crystal; space group; functional; remark; result
Ni2IrO5; #14; r2SCAN+U; the magnetic order is undecided; net spin moment 0.00 μB per atom
YAgO2; #194; derived from the RPA on formation and cohesion (on r2SCAN's orbitals); -; random-phase approximation (RPA) formation energy E_f normalized per O atom -5.00 eV
LiLu(NO3)4; P1; GW (G₀W₀@r2SCAN); -; theoretical band gap 8.85 eV
RbN; #12; r2SCAN+rVV10; -; volume 35.6 Å^3/atom